{"formula": "rutile hafnia", "sg": "P42/mnm", "xc": "LDA", "remark": "doubtful: it includes the strain energy of another functional's geometry", "formation energy per atom [eV per atom]": -3.81, "measured": "HfO2 (phase not stated): formation enthalpy = -1120 kJ/mol (298 K)"}
{"formula": "PtSeTe", "sg": "Cm", "case": "Sb substituting for Te (site 1 of 3), 1 in 9", "xc": "PET-OMat-S (machine-learned potential)", "substitution energy E_sub [eV]": 0.15}
{"formula": "HfZrTi2S8", "sg": "P3m1", "xc": "HSE06", "calculated max. energy gap near E_F [eV]": 0.723, "calculated gap between the highest occupied and lowest unoccupied levels [eV]": 0.723}
{"formula": "SnSe2", "case": "sheet", "xc": "PBE0@PBE", "ionisation energy [eV]": 6.89}